Calculated properties

Task: estimate the r2SCAN+SOC result for a neutral Al_Au center (next to 4 Al and 8 Pd) in tetragonal AlAu3Pd4 in I4/mmm, no. 139 (32-atom cell).
Answer: average DOS within approximately ±0.4 eV of the Fermi level 0.282 states/eV per atom

Q: What does SOGGA give for a neutral v_Ni center (site 1 of 2) in trigonal AgAl6CuNi2 in P3m1, no. 156 (40-atom cell, from the pure elements)?
A: The formation energy is 2.1 eV.

Q: What does DFT (PBEsol) give for a neutral Ge_Ru center in cubic ordered RuGe0.5Si0.5 in Fm-3m, no. 225 (32-atom cell)?
A: The average DOS within approximately ±0.4 eV of the Fermi level is 0.306 states/eV per atom.

Task: estimate the MS-PBEl result for tetragonal Ni3WZn2 in P4/mmm, no. 123.
Answer: average DOS within approximately ±0.2 eV of the Fermi level 0.562 states/eV per atom

Q: What does r2SCAN meta-GGA give for the (10-10) surface of Ti2Co3Ge in P63/mmc (12.5 Å film)?
A: The WF is 4.2 eV.

Task: estimate the r2SCAN+D3(BJ)-ATM result for a neutral v_Cs center in orthorhombic Cs2S2Zn in Ibam, no. 72 (30-atom cell, from the pure elements).
Answer: formation energy 3.4 eV

Task: estimate the HISS result for orthorhombic O3TiZn (010) in Cmc2_1, no. 36 (13.7 Å film) (remark: doubtful: it includes the strain energy of another functional's geometry).
Answer: surface energy γ 0.5 J m-2

Task: estimate the HSE06 hybrid DFT result for orthorhombic GaO3V (010) in Cmcm, no. 63 (18.1 Å film) (remark: not the ground state).
Answer: highest spin magnetic moment among all atomic sites 1.725 μ_B